Ag₂Pd₃Sn(0 1 0) (C2/m), 4.2 Å thick film
functional: PBEsol
density of states within about 0.2 eV of the Fermi level: 0.519 states/eV per atom

Cd₄SSe₃ (C2/m)
functional: r2SCAN+D3(BJ)-ATM
remark: doubtful: the average over energy may be far from the value at the Fermi level itself, and can even change the other way
density of states within about 0.4 eV of the Fermi level: 0.218 states/eV per atom

CoCuAl₁₂ (Cmmm)
functional: r2SCAN-L
remark: doubtful: it includes the strain energy of another functional's geometry
energy of mixing from CuAl6 and CoAl6 in the I4/mmm structure: 7.008 meV/atom

Ag₃MnF₇(0 1 0) (Cm), 7.1 Å thick film
functional: PET-OMat-S (machine-learned potential)
surface energy: 0.27 J/m2

Pt₂Se₃S (P2/m)
functional: r2SCAN+D3(BJ)
volume: 21.0 Å³/atom

Sn₂Si₂Ge₃ (P1), V_Si⁰ center (site 2 of 4), 42-atom supercell
functional: PBEsol
calculated gap between filled and empty levels: 0.000 eV

Sr₂Pt₃ZnGe₄ (C222), Si_Ge center (site 3 of 3), 1 in every 12 substituted
functional: r2SCAN
substitution energy: -0.22 eV

Al₃N₂P (Cm), V_Al⁰ center (site 2 of 6), 36-atom supercell
functional: r2SCAN+rVV10
calculated widest gap near the Fermi level: 0.919 eV
calculated gap between filled and empty levels: 0.000 eV

Zn₂Sn₂P₃Sb (C2), Bi_Sb center, 1 in every 4 substituted
functional: SOGGA11
calculated gap between filled and empty levels: 0.174 eV

Ca2In (Pnma), (010) surface, 8.0 Å film
functional: PBEsol
surface energy: 0.74 J/m2

C54-titanium disilicide, Mg_Si center, 1 in every 24 substituted
functional: BEEF-vdW
remark: doubtful: it includes the strain energy of another functional's geometry
substitution energy: 1.61 eV

Zr₃TiNi₄In₂Sb₂ (C2)
functional: HSE06
energy of mixing from Ti2Ni2InSb and Zr2Ni2InSb in the I-42d structure: 11.99 meV/atom

Ba₂Pt₃Zn₆(101̄0) (P6̄2m), 6.8 Å thick film
functional: HISS
remark: doubtful: it includes the strain energy of another functional's geometry
surface energy: 0.64 J/m2

InSe₂, Se_In⁰ center in a sheet, In-rich limit, 24-atom supercell
functional: LDA
remark: doubtful: it includes the strain energy of another functional's geometry
defect formation energy: 2.64 eV

CdHg₃Zn₃Te₇ (R3m), Hg_Zn⁰ center (site 1 of 3), 42-site supercell, all Δμ = 0 relative to the elemental phases
functional: r2SCAN
defect formation energy: 0.63 eV

Y3Sc2In3N8 (Cm), Zr substituting for Sc (site 2 of 2), 1 in 4
functional: r2SCAN
lattice constant a: 21.78 Å
lattice constant b: 3.344 Å
lattice constant c: 5.773 Å
mean distance from the doped site to its 6 nearest neighbours: 2.288 Å
change in volume per atom: 0.167 %

SrTe2 (I4/mcm), (100) surface, 3.5 Å film
functional: PBEsol+D3
remark: doubtful: it includes the strain energy of another functional's geometry
surface energy: 0.69 J/m2

Mg₄Zn₂CoNiF₁₆ (P1̄)
functional: TPSS
largest spin moment on one atom: 2.707 μB

CaZn₂Al₂ (Cmme), Tl_Al center (5-fold site), 1 in every 12 substituted
functional: LDA
remark: doubtful: it includes the strain energy of another functional's geometry
substitution energy: 0.31 eV

Ta₂Ni₅ (Ibam)
functional: MS0
remark: doubtful: it includes the strain energy of another functional's geometry
energy of formation: -0.24 eV/atom

pentavanadium octasulfide (V₅S₈) (C2/m)
functional: SCAN+rVV10
net moment: 0.69 μB/atom

Cs₃K₂AuAs₂(112̄0) (R3̄m), 11.9 Å thick film
functional: HSE06
remark: doubtful: it includes the strain energy of another functional's geometry
surface energy: 0.27 J/m2

Na₂Li₂CaBi₂ (R3̄m)
functional: HSE12
calculated band gap: 1.12 eV

NbW₃S₂Se₆ (Imm2), Se_W⁰ center (next to 4 S and 2 Se), 24-site supercell, all Δμ = 0 relative to the elemental phases
functional: r2SCAN+D3(BJ)
defect formation energy: 4.33 eV